Calculated properties

Calculations on Ti(CH3CH(CH2)O) adsorbed on Si/Ti-terminated Ti5Si3(0001) with rev-vdW-DF2 yield an intramolecular Ti–O bond length of the adsorbed species of 2.01 Å and an intramolecular C–O bond length of the adsorbed species of 1.45 Å.